Computed values

tetragonal AlPt5Hf [P4/mmm, no. 123] by r²SCAN => atomic volume 16.1 Å³/atom
Sr8Y3Cu8ScNb4O32 [P1] by r2SCAN+U => atomic volume 12.3 Å³/atom
orthorhombic CoZr3As2 [Pnma, no. 62] by r²SCAN => atomic volume 18.0 Å³/atom
tetragonal In2Sc4C [I4/mmm, no. 139] by r²SCAN => atomic volume 21.5 Å³/atom